{"compound": "Ba1 Mg3 S4", "space_group": "P6₃/mmc", "method": "GLLB-SC", "m_e* [m0]": 0.86}
{"compound": "S1 Sb1 Se1", "space_group": "Cm", "method": "MS1", "m_e* [m0]": 0.28}
{"compound": "Ga1 P1 Si1 Te1", "space_group": "P3m1", "method": "r2SCAN+rVV10", "m_e* [m0]": 0.28}
{"compound": "RbMgScCl6", "space_group": "P312", "method": "r2SCAN", "remark": "doubtful", "m_e* [m0]": 5.19}
{"compound": "Hg2 Mg1 Se2 Te1", "space_group": "Imm2", "method": "r2SCAN", "m_e* [m0]": 0.05}
{"compound": "ordered Na₀.₈K₀.₂H", "space_group": "R-3m", "method": "PBEsol", "remark": "doubtful", "m_e* [m0]": 0.53}
{"compound": "ordered PbS₀.₈Se₀.₂", "space_group": "I4/mmm", "method": "r2SCAN", "m_e* [m0]": 0.17}
{"compound": "Cd1 Mg5 S2 Se3 Te1", "space_group": "Pmm2", "method": "PBEsol", "m_e* [m0]": 0.28}
{"compound": "Cd2 Mg3 O6 Zn1", "space_group": "P1", "method": "PBEsol", "m_e* [m0]": 0.23}
{"compound": "Al3 In1 O8 Zn2", "space_group": "R-3m", "method": "r2SCAN+D4", "m_e* [m0]": 0.33}
{"compound": "Be1 Cd4 S2 Se3", "space_group": "R3m", "method": "r2SCAN+D3(BJ)-ATM", "m_e* [m0]": 0.14}
{"compound": "Ca1 Cl2 O4 Sb2 Sr1", "space_group": "Amm2", "method": "LDA", "remark": "doubtful", "m_e* [m0]": 0.68}
{"compound": "NaBiHf2O6", "space_group": "R3", "method": "PBEsol", "m_e* [m0]": 0.58}
{"compound": "Cl2 Cs2 F4 Pt1", "space_group": "I4/mmm", "method": "r2SCAN", "m_e* [m0]": 0.90}
{"compound": "ordered Sn₀.₁Si₀.₄Ge₀.₅", "space_group": "Imm2", "method": "GFN1-xTB (tight binding)", "remark": "doubtful: the gap is so narrow that the bands may be inverted", "m_e* [m0]": 0.32}
{"compound": "Ti2Pt2GeC", "space_group": "R3m", "method": "rSCAN", "m_e* [m0]": 0.43}
{"compound": "Cd1 Ga2 Se2", "space_group": "R-3m", "method": "HSE06", "m_e* [m0]": 0.16}
{"compound": "As4 In4 S1 Zn1", "space_group": "R3m", "method": "HSE12s", "m_e* [m0]": 0.05}
{"compound": "ordered Sc₀.₅Al₀.₅N", "space_group": "R3m", "system": "at 4 GPa", "method": "LDA", "remark": "doubtful", "m_e* [m0]": 1.58}
{"compound": "Cd3 Pb1 Te4", "space_group": "Pmm2", "method": "LDA", "m_e* [m0]": 0.22}
{"compound": "Y2ScNa3O6", "space_group": "C2/m", "method": "r2SCAN+D3(BJ)", "remark": "doubtful", "m_e* [m0]": 1.04}
{"compound": "Cu1 I2 Li4 N1", "space_group": "Immm", "method": "r2SCAN", "m_e* [m0]": 0.42}
{"compound": "Al7NP3As3", "space_group": "R3m", "method": "HISS", "m_e* [m0]": 0.31}
{"compound": "InHgF3", "space_group": "Pm-3m", "method": "PBEsol", "m_e* [m0]": 0.64}